DFT results

Within SCAN, a (112̄0)-oriented MgZnSSe surface [P3m1, no. 156] (8.1 Å thick film) is found to have an electron affinity of 3.3 eV.

a (010)-oriented SnSiO₄ surface [Cmmm, no. 65] (16.1 Å thick film) was studied in PW91, where its electron affinity equals 5.7 eV.

The (11-20) surface of InGaAsP [P3m1] (8.3 Å film) was studied in DFT (PBE), where its electron affinity equals 3.9 eV.

a (110)-oriented Rb₂BrI surface [P4/mmm, no. 123] (14.2 Å thick film) was studied in PBE+D4, where its electron affinity equals 1.6 eV.

Within DFT (PBEsol), a (100)-oriented TiCrO₄ surface [Pmn2₁, no. 31] (4.4 Å thick film) is found to have an electron affinity of 4.8 eV.

a (010)-oriented In₂AlPAs₂ surface [Cm, no. 8] (4.1 Å thick film) was studied in PBE+D3(BJ), where its electron affinity equals 3.6 eV.

A thin (112̄0)-oriented layer of yttrium orthoaluminate (thickness ≈ 11 Å, indices referred to the ordered cell, S substituted for the outermost O) was studied in HSE06@PBE, where its electron affinity equals 3.7 eV.

A free-standing 2D crystal of NiPO₃ [C2/m, no. 12] (2 ML) was studied in DFT-LDA (remark: not the ground state), where its electron affinity equals 7.0 eV.

Within DFT (PBE), a (010)-oriented Cu₃In₂AlO₆ surface [C2/m, no. 12] (4.8 Å thick film) is found to have an electron affinity of 4.0 eV.

Within HSE06@PBE, a (110)-oriented KInS₂ surface [I4̄2d, no. 122] (10.1 Å thick film) is found to have an electron affinity of 2.8 eV.

A (100) film of Ga2O3 (about 12 Å thick, with Al for the outermost Ga) was studied in DFT (PBEsol), where its electron affinity equals 4.2 eV.

Within DFT (PBEsol), a (100)-oriented KMgBi surface [P4/nmm, no. 129] (12.2 Å thick film) is found to have an electron affinity of 3.2 eV.

Within DFT (r2SCAN), a (010)-oriented Cd₂HgSTe₂ surface [Imm2, no. 44] (4.5 Å thick film) is found to have an electron affinity of 4.2 eV.

Within HSE06@PBE, a free-standing 2D crystal of Ga₄Te₂SeS [Cm, no. 8] (2 ML) (remark: doubtful) is found to have an electron affinity of 3.9 eV.

A free-standing 2D crystal of CrAlO₂Cl₂ [Pmm2, no. 25] (2 ML) was studied in rev-vdW-DF2 (remark: doubtful), where its electron affinity equals 5.1 eV.

a (110)-oriented alpha-cesium chloride surface [Pm3̄m, no. 221] (17.2 Å thick film) was studied in DFT (r2SCAN), where its electron affinity equals 0.4 eV.